Relaxed structures from a DFT study of one Ar atom in amorphous HfAl2O5

They can include metastable forms, forms that only their symmetry keeps from distorting, and reference structures, such as a clean host or a free molecule. Many lattices were held, and may come from another functional. Learned potentials proposed many of the starting structures, and made any amorphous part.

A cell of the film with one added Ar (28 Al, 1 Ar, 14 Hf and 70 O atoms), relaxed in r2SCAN+rVV10:
113
Lattice="10.6188 0.1594 -0.0036 0.1585 11.3097 0.2299 -0.0048 0.2298 10.8991" pbc="T T T"
O 3.401 8.514 0.217
O 5.407 4.449 0.519
O 8.126 5.746 0.522
Al 8.884 1.405 0.616
O 2.682 3.355 0.647
O 5.2 1.543 0.657
O 0.787 8.919 0.739
O 6.842 8.335 0.809
Al 4.43 3.101 1.008
O 1.622 6.08 0.951
O 1.721 0.263 1.108
Al 2.087 7.768 1.131
Al 7.848 9.825 1.161
O 4.79 6.719 1.317
Hf 5.039 8.904 1.521
Al 0.26 10.514 1.739
O 10.144 1.278 1.902
Al 6.17 0.914 2.029
O 7.713 1.77 1.977
O 10.588 4.348 2.042
O 6.483 10.484 2.081
Hf 1.35 2.698 2.246
Hf 8.818 5.343 2.246
O 9.298 9.84 2.223
Al 5.306 5.305 2.409
O 4.84 3.58 2.684
O 2.438 7.538 2.796
O 3.965 10.288 2.843
O 2.986 1.644 2.935
O 6.96 5.723 2.95
O 9.895 6.943 2.859
Al 2.55 11.261 3.107
O 2.259 4.133 3.244
Hf 1.183 5.754 3.215
O 1.081 10.2 3.298
O 5.181 8.288 3.51
Al 9.375 8.575 3.515
O 5.497 1.184 3.644
Hf 9.089 1.903 3.596
O 8.589 3.858 3.753
Al 4.222 2.484 3.889
O 0.537 2.032 4.02
O 4.721 5.946 4.044
O 7.76 8.37 4.014
Al 3.532 7.25 4.16
O 8.077 0.4 4.413
Al 4.613 9.734 4.382
Hf 6.549 6.981 4.513
Al 6.421 0.471 4.935
O 2.133 6.426 4.87
O 10.302 8.849 4.983
O 2.412 11.249 5.048
O 0.173 5.043 5.099
Al 1.028 9.95 5.114
O 3.492 8.709 5.234
Al 1.085 1.168 5.456
O 4.387 2.744 5.577
O 5.747 10.298 5.595
O 9.191 2.301 5.696
Hf 9.103 4.315 5.681
O 7.892 5.992 5.751
O 10.606 11.391 5.95
Al 8.747 0.62 6.277
Al 1.361 5.851 6.313
O 6.747 1.275 6.438
O 5.933 7.548 6.468
O 1.391 9.114 6.734
O 8.353 10.122 6.713
O 1.644 1.889 6.945
Al 3.07 8.562 6.917
O 7.364 3.916 6.979
Hf 9.939 8.776 7.022
Hf 5.58 2.79 7.111
O 2.935 6.85 7.183
O 2.149 4.504 7.304
O 10.628 6.775 7.326
Hf 6.572 9.367 7.337
O 10.07 3.961 7.607
O 5.091 4.819 7.638
Hf 6.838 5.973 7.564
Al 3.501 5.44 7.972
O 7.961 7.96 8.041
O 8.907 1.087 8.114
O 4.231 9.32 8.094
Al 2.631 1.165 8.199
Al 1.085 3.37 8.166
O 4.356 1.436 8.31
Hf 8.47 3.041 8.651
O 10.19 9.86 8.727
O 8.357 5.451 8.836
Al 10.098 5.864 8.816
O 6.965 10.639 8.895
O 6.553 2.549 9.037
Ar 1.777 7.869 9.232
O 1.608 2.118 9.377
O 6.008 6.832 9.435
O 2.423 11.016 9.416
O 0.792 4.718 9.526
Al 8.863 10.989 9.476
Al 3.707 9.821 9.726
Hf 5.821 0.802 9.76
O 3.427 5.629 9.752
O 9.92 7.291 9.903
Hf 7.832 7.455 10.214
Al 1.235 0.667 10.334
Al 10.376 8.949 10.257
O 9.129 2.964 10.449
Al 4.917 6.13 10.632
O 8.724 9.436 10.592
Al 2.022 5.035 10.732
O 4.937 10.557 10.713
O 7.699 0.435 10.751
O 10.322 11.616 10.816

A cell of the film (28 Al, 14 Hf and 70 O atoms), relaxed in r2SCAN+rVV10:
112
Lattice="10.6188 0.1594 -0.0036 0.1585 11.3097 0.2299 -0.0048 0.2298 10.8991" pbc="T T T"
O 5.392 4.48 0.518
O 8.217 5.79 0.517
Al 8.853 1.399 0.622
O 2.671 3.354 0.641
O 5.181 1.543 0.654
O 0.826 8.923 0.694
O 6.811 8.343 0.758
Al 4.426 3.115 0.992
O 1.571 6.044 0.968
O 1.699 0.268 1.104
Al 2.074 7.715 1.083
Al 7.831 9.812 1.144
O 4.777 6.735 1.335
Hf 5.005 8.887 1.49
Al 0.242 10.517 1.73
O 10.118 1.275 1.905
Al 6.142 0.9 2.03
O 7.686 1.758 1.983
O 10.577 4.339 2.071
O 6.452 10.469 2.056
Hf 1.336 2.691 2.24
O 9.289 9.823 2.203
Hf 8.826 5.359 2.265
Al 5.299 5.304 2.403
O 4.833 3.578 2.672
O 2.436 7.526 2.77
O 3.93 10.265 2.835
O 2.96 1.635 2.942
O 6.953 5.737 2.929
O 9.907 6.947 2.882
Al 2.527 11.252 3.1
O 2.261 4.117 3.25
Hf 1.186 5.74 3.237
O 1.054 10.196 3.293
O 5.156 8.292 3.506
Al 9.366 8.576 3.515
O 5.46 1.18 3.639
Hf 9.064 1.911 3.603
O 8.569 3.867 3.761
Al 4.194 2.497 3.881
O 0.513 2.046 4.02
O 4.716 5.943 4.038
O 7.745 8.366 3.991
Al 3.528 7.255 4.146
O 8.038 0.415 4.422
Al 4.574 9.727 4.391
Hf 6.533 6.983 4.507
Al 6.38 0.491 4.944
O 2.156 6.42 4.896
O 10.274 8.859 4.993
O 2.39 11.239 5.042
O 0.167 5.046 5.099
Al 0.986 9.964 5.114
O 3.479 8.682 5.268
Al 1.076 1.176 5.442
O 4.376 2.756 5.571
O 5.721 10.303 5.591
O 9.145 2.316 5.705
Hf 9.089 4.328 5.69
O 7.865 5.991 5.748
O 10.576 11.422 5.922
Al 8.72 0.626 6.273
Al 1.342 5.873 6.332
O 6.702 1.292 6.449
O 5.92 7.551 6.469
O 8.333 10.134 6.724
O 1.343 9.152 6.751
O 1.633 1.891 6.934
O 7.332 3.937 7.013
Al 2.995 8.574 6.952
Hf 9.923 8.769 7.037
Hf 5.54 2.811 7.127
O 2.141 4.509 7.298
O 10.584 6.774 7.292
Hf 6.547 9.375 7.33
O 2.747 6.914 7.356
O 10.052 3.955 7.608
O 5.039 4.864 7.646
Hf 6.817 5.985 7.575
Al 3.442 5.488 8.016
O 7.954 7.975 8.035
O 8.882 1.083 8.114
O 4.2 9.332 8.068
Al 2.604 1.15 8.192
Al 1.076 3.367 8.154
O 4.326 1.434 8.314
Hf 8.448 3.028 8.648
O 10.206 9.89 8.714
O 8.367 5.503 8.841
Al 10.125 5.876 8.802
O 6.93 10.622 8.912
O 6.528 2.524 9.044
O 1.585 2.107 9.367
O 2.379 10.998 9.398
O 0.786 4.696 9.516
O 6.019 6.844 9.45
Al 8.848 10.987 9.478
Al 3.649 9.782 9.691
Hf 5.777 0.78 9.764
O 3.398 5.663 9.786
O 10.036 7.33 9.841
Hf 7.871 7.459 10.182
Al 10.415 8.978 10.221
Al 1.215 0.661 10.327
O 9.092 2.957 10.451
Al 4.893 6.173 10.636
O 8.744 9.419 10.583
O 7.68 0.417 10.748
Al 2 5.036 10.729
O 4.842 10.544 10.716
O 10.303 11.609 10.817
O 3.352 8.593 10.959
